Within HSE06, Sc_Se in free-standing monolayer 2H-WSe₂ is found to have a most stable charge with Fermi level in mid gap of 0.00 e, a highest stable charge of 1 e and a lowest stable charge of -1 e.